DFT results

Crystal; Symmetry; Functional; Atomisation energy per atom [eV atom⁻¹]
K2CuNbS4 (potassium copper niobium sulfide); Fddd, #70; DFT (r2SCAN); 4.22